Calculations on rhombohedral ordered InSe0.75S0.25 (#160) with PBE+D3(BJ) yield a volume per atom of 28.5 Å³/atom. Calculations on hexagonal Sb2Te (+1% isotropic strain within the (0001) plane) with PBE+D3(BJ) yield a volume per atom of 31.0 Å³/atom. Calculations on FeSi-type cobalt monogermanide (at 15 GPa) with DFT (r2SCAN) yield a volume per atom of 11.2 Å³/atom. With DFT (PBEsol), we obtain for orthorhombic Pt-Cu-Al compound PtCu3Al8 (#21) a volume per atom of 14.9 Å³/atom. With DFT (PBE), we obtain for rhombohedral ordered Sc0.6Al0.4N (#166) (+0.75% strain applied along the [11-20] axis) a volume per atom of 10.4 Å³/atom. With MACE-MPA-0 (machine-learned potential), we obtain for orthorhombic hafnium tin sulfide HfSnS4 (#65) (-0.75% isotropic strain within the (001) plane) a volume per atom of 22.8 Å³/atom. Calculations on trigonal ordered WS1.5Se0.5 (#156) with PET-OMat-S+D3(BJ) (machine-learned potential) yield a volume per atom of 18.2 Å³/atom. Calculations on orthorhombic CsAsCl4 (#65) with DFT (r2SCAN) yield a volume per atom of 34.9 Å³/atom.